First-principles data

(methylamino)trifluorosilane (230 °C) was studied in B3LYP-D3(BJ) saddle energies with OrbMol vibrations in transition-state theory and a hole-coating simulation, where its log10 of the exposure required for full coverage of the hole, in Pa·s equals 7.59.